iron cobalt silicide Fe3CoSi4 [R3], neutral C at an interstitial site, 32-atom host supercell
functional: PBEsol+DMFT
max. long-lived d moment (PM state): 0.436 μB
max. d-shell μ_inst: 1.647 μB

ScFe4Si2 [P42/mnm], (001) surface, 7.4 Å film
functional: PBEsol+DMFT
max. long-lived d moment (PM state): 1.586 μB
max. d-shell μ_inst: 2.244 μB
quasiparticle mass enhancement factor m*/m_b: 2.826

Co5NiSe8 [I-4m2], neutral Co vacancy (4-fold site), 28-atom cell
functional: PBEsol+DMFT
max. long-lived d moment (PM state): 0.466 μB
max. d-shell μ_inst: 1.539 μB

Ti-Ni-Zn compound Ti2NiZn5 [I4/mmm], (100)-oriented surface, 3.8 Å thin film
functional: PBEsol+DMFT
max. long-lived d moment (PM state): 0.857 μB
max. d-shell μ_inst: 1.889 μB
quasiparticle mass enhancement factor m*/m_b: 1.606

L10 CoPt
functional: PBEsol+DMFT
max. long-lived d moment (PM state): 1.410 μB
max. d-shell μ_inst: 1.849 μB

magnesium nickel oxide MgNiO3 [Pnma], (001)-oriented surface, 4.9 Å thin film
functional: PBEsol+DMFT
max. long-lived d moment (PM state): 0.000 μB
max. d-shell μ_inst: 1.257 μB

SmVO3 [Pnma], (001) surface, 5.4 Å film
functional: PBEsol+DMFT
max. long-lived d moment (PM state): 1.763 μB
max. d-shell μ_inst: 2.088 μB

CdCo2F6 [P-31m]
functional: PBEsol+DMFT
max. long-lived d moment (PM state): 2.930 μB
max. d-shell μ_inst: 2.942 μB

BaMnCoP2 [I-4m2], (100) surface, 3.8 Å film
functional: PBEsol+DMFT
max. long-lived d moment (PM state): 3.581 μB
max. d-shell μ_inst: 3.723 μB

Ti6Ga2As [P-62m], (10-10) surface, 6.0 Å film
functional: PBEsol+DMFT
max. long-lived d moment (PM state): 0.673 μB
max. d-shell μ_inst: 1.771 μB
quasiparticle mass enhancement factor m*/m_b: 1.455

BaPdO3 [P63mc], (11-20) surface, 5.7 Å film
functional: PBEsol+DMFT
max. long-lived d moment (PM state): 0.000 μB
max. d-shell μ_inst: 1.109 μB

iron arsenide, (001)-cut slab, thickness ~9 Å, P replacing the outermost As atoms
functional: PBEsol+DMFT
max. long-lived d moment (PM state): 1.352 μB
max. d-shell μ_inst: 2.069 μB
quasiparticle mass enhancement factor m*/m_b: 2.225

Co3Mn2Pt3ReV3 [P-1]
functional: PBEsol+DMFT
max. long-lived d moment (PM state): 2.836 μB
max. d-shell μ_inst: 3.216 μB

vanadium tungsten molybdenum germanide VWMoGe6 [Fmm2], (100)-oriented surface, 4.6 Å thin film
functional: PBEsol+DMFT
max. long-lived d moment (PM state): 0.288 μB
max. d-shell μ_inst: 1.923 μB
quasiparticle mass enhancement factor m*/m_b: 1.135

lanthanum nickel oxide LaNiO3 [Imma]
functional: PBEsol+DMFT
max. long-lived d moment (PM state): 0.573 μB
max. d-shell μ_inst: 1.356 μB

(001) clinopyroxene CaFeGe2O6 surface, 10.4 Å thin film
functional: PBEsol+DMFT
max. long-lived d moment (PM state): 3.869 μB
max. d-shell μ_inst: 3.887 μB

tungsten molybdenum vanadium telluride WMo2VTe8 [P3m1], neutral vacancy on the Te sublattice (site 6 of 8), 36-atom host supercell
functional: PBEsol+DMFT
max. long-lived d moment (PM state): 1.395 μB
max. d-shell μ_inst: 2.266 μB

cobalt [Fm-3m], substitutional Hf impurity, 3.7% Hf-doped
functional: PBEsol+DMFT
max. long-lived d moment (PM state): 0.848 μB
max. d-shell μ_inst: 1.655 μB

FeBi2O6 [P42/mnm]
functional: PBEsol+DMFT
max. long-lived d moment (PM state): 4.602 μB
max. d-shell μ_inst: 4.647 μB

V-Co-Al compound VCo4Al5 [P4/mmm], (101)-oriented surface, 5.5 Å thin film
functional: PBEsol+DMFT
max. long-lived d moment (PM state): 0.931 μB
max. d-shell μ_inst: 2.019 μB
quasiparticle mass enhancement factor m*/m_b: 2.421

iron germanide Fe13Ge3 [Pm-3m], Cr atom occupying a Fe lattice site (site 4 of 4), 7.69% Cr-doped
functional: PBEsol+DMFT
max. long-lived d moment (PM state): 2.309 μB
max. d-shell μ_inst: 2.576 μB

MnPtRhPd6 [Cm]
functional: PBEsol+DMFT
remark: not the ground state
max. long-lived d moment (PM state): 4.048 μB
max. d-shell μ_inst: 4.136 μB

CrB-type manganese monoboride
functional: PBEsol+DMFT
max. long-lived d moment (PM state): 1.087 μB
max. d-shell μ_inst: 2.155 μB

IrCo7Ni2 [C2/m], (100) surface, 6.2 Å film
functional: PBEsol+DMFT
max. long-lived d moment (PM state): 1.266 μB
max. d-shell μ_inst: 1.779 μB
quasiparticle mass enhancement factor m*/m_b: 2.972

Co2FeSi [Fm-3m], Zn substituting for Fe, 1 in 8
functional: PBEsol+DMFT
max. long-lived d moment (PM state): 2.491 μB
max. d-shell μ_inst: 2.703 μB

Ru-Co-Ni-Al compound RuCoNi2Al4 [P4/mmm], In atom occupying a Ru lattice site, site fraction 1/4
functional: PBEsol+DMFT
max. long-lived d moment (PM state): 0.341 μB
max. d-shell μ_inst: 1.369 μB

barium niobium oxide BaNb7O9 [P4/mmm], Na atom occupying a Nb lattice site (site 1 of 3), site fraction 1/14
functional: PBEsol+DMFT
max. long-lived d moment (PM state): 0.101 μB
max. d-shell μ_inst: 1.562 μB

Fe5AlSi4 [P4/mmm], (101) surface, 5.4 Å film
functional: PBEsol+DMFT
max. long-lived d moment (PM state): 1.923 μB
max. d-shell μ_inst: 2.348 μB

TmNi2P2 [I4/mmm]
functional: PBEsol+DMFT
max. long-lived d moment (PM state): 0.028 μB
max. d-shell μ_inst: 0.961 μB
quasiparticle mass enhancement factor m*/m_b: 1.136

Mg-Co-Au compound Mg3CoAu2 [P4/mmm]
functional: PBEsol+DMFT
max. long-lived d moment (PM state): 0.491 μB
max. d-shell μ_inst: 1.371 μB
quasiparticle mass enhancement factor m*/m_b: 1.581

chromium platinum palladium phosphide CrPt4PdP [P4/mmm]
functional: PBEsol+DMFT
max. long-lived d moment (PM state): 3.766 μB
max. d-shell μ_inst: 3.954 μB

Bi3F16Fe2Sb [Cm]
functional: PBEsol+DMFT
max. long-lived d moment (PM state): 3.923 μB
max. d-shell μ_inst: 3.933 μB